DFT results

When the (11-1) surface of CaBeI4 in P21/c is calculated with r2SCAN+rVV10, the surface energy is 0.2 J/m2.

We ran r²SCAN on Nb₄LaC₄ in I4/m and found that its E_f is -0.6 eV per atom.

When CuMnS2 in Pnma is calculated with r²SCAN, the shear modulus of elasticity is 31 GPa and the Young's modulus (Y) is 82 GPa.

We ran r²SCAN on Hf₅Y₄N₁₀ in Cm and found that its V/N is 13 Å³/atom.

When Nb₂₀C₁₅O₄ in P2/m is calculated with r²SCAN, the V/N is 12 Å³/atom.

When ThAlNa₂HO₄ in I4/mcm is calculated with PBEsol, the shear modulus of elasticity is 51 GPa and the Young's modulus (Y) is 129 GPa.

We ran r²SCAN on Rb3GdSc2O6 in P63/mcm and found that its shear modulus of elasticity is 55 GPa and its Young's modulus (Y) is 139 GPa.

When interstitial H in ZrTiZn4 in F-43m is calculated with r²SCAN, the binding energy of a single interstitial H atom is -0.11 eV, the excess volume of the cell with one added H atom over the pristine cell is 3.0 Å^3, the difference in total cell magnetic moment (with minus without one interstitial H atom) is -0.83 μB and the loss of net moment upon insertion of a single hydrogen atom is 0.83 μB.

When a (112) slab of Sn₃Pt₂Mg in I-42d (slab: large) is calculated with BEEF-vdW, on RPBE's structures, the O adsorption energy (BEEF-vdW) is 0.34 eV, the BEEF-vdW adsorption energy of CO is -0.79 eV and the ΔE_O* − ΔE_CO* (BEEF-vdW) is 1.13 eV.

When the (101) surface of TaRhPt in Pnma is calculated with r²SCAN, the surface energy is 2.2 J/m2.

When BiICl₄ in C2/c is calculated with r2SCAN+D4, the calculated band gap is 2.5 eV.

When MoCdSrBaO₆ in P2₁ is calculated with r2SCAN+rVV10, without spin-orbit coupling, averaged at 300 K, over all directions, the ⟨mh*⟩ is 1.68 m0.